First-principles data

Within HSE06-D3(BJ)//r2SCAN+rVV10, the ligand transfer F* + Al(C2H5)3 → C2H5* + AlF(C2H5)2, which hands C2H5 to a top Ga atom (originally bonded to 3 F and 2 O) on F-terminated β-Ga2O3(010) (11.6 F/nm²) (1.37 nm² cell) (remark: not checked against measurements; the surface is metastable, as it has a lower form) is found to have an energy of the most strongly bound state found relative to the separated reactants of -3.57 eV and a reaction energy from the most stable bound state found to the separated products of 2.13 eV.
Within ωB97M-V//r2SCAN+rVV10, the ligand transfer Cl* + Al(CH3)3 → CH3* + AlCl(CH3)2, which hands CH3 to a top Cu atom (originally bonded to 3 Cl) on CuCl(110) (1.60 nm² cell) (remark: not checked against measurements; the whole slab distorted, so it may not be the real surface) is found to have an energy of the most strongly bound state found relative to the separated reactants of -0.72 eV.
The ligand transfer F* + AlCl(CH3)2 → Cl* + AlF(CH3)2, which hands Cl to a top Zr atom (originally bonded to 6 F) on a-ZrF4 (1.39 nm² cell) was studied in HSE06-D3(BJ)//r2SCAN+rVV10 (remark: not checked against measurements; one site of one small amorphous model), where its energy of the most strongly bound state found relative to the separated reactants equals -1.76 eV and its reaction energy from the most stable bound state found to the separated products equals 1.79 eV.
Within RPBE//r2SCAN+rVV10, the ligand transfer F* + NbCl5 → Cl* + NbFCl4, which hands Cl to a top La atom (originally bonded to 9 F) on (0001) facet of LaF3 (1.33 nm² cell) (remark: not checked against measurements) is found to have an energy of the most strongly bound state found relative to the separated reactants of -0.36 eV and a reaction energy from the most stable bound state found to the separated products of 0.16 eV.
The ligand transfer F* + HCl → Cl* + HF, which hands Cl to a top In atom (originally bonded to 6 F) on (01-12) facet of InF3 (1.17 nm² cell) was studied in rev-vdW-DF2//r2SCAN+rVV10 (remark: not checked against measurements), where its energy of the most strongly bound state found relative to the separated reactants equals -1.38 eV and its reaction energy from the most stable bound state found to the separated products equals 1.03 eV.
Within ωB97M-V//r2SCAN+rVV10, the ligand transfer F* + SiCl4 → Cl* + SiFCl3, which hands Cl to a top Al atom (originally bonded to 5 F; already with 1 Cl in place of as many F) on α-AlF3(01-12) at its fivefold site (1.92 nm² cell) (remark: not checked against measurements) is found to have an energy of the most strongly bound state found relative to the separated reactants of -1.31 eV.
The ligand transfer F* + SnCl4 → Cl* + SnFCl3, which hands Cl to a top Zr atom (originally bonded to 5 F and 3 O) on surface-fluorinated monoclinic ZrO2(-111) (F coverage: 18.0 atoms/nm²) (1.33 nm² cell) was studied in ωB97M-V//r2SCAN+rVV10 (remark: not checked against measurements; the starting site has a lower form; the surface is metastable, as it has a lower form), where its energy of the most strongly bound state found relative to the separated reactants equals -0.73 eV.
The ligand transfer F* + HBr → Br* + HF, which hands Br to a top In atom (originally bonded to 3 O and 3 F) on F-terminated bixbyite In2O3(111) (3.4 F nm⁻²) (1.78 nm² cell) was studied in HSE06-D3(BJ)//r2SCAN+rVV10 (remark: not checked against measurements), where its energy of the most strongly bound state found relative to the separated reactants equals -2.13 eV and its reaction energy from the most stable bound state found to the separated products equals 1.06 eV.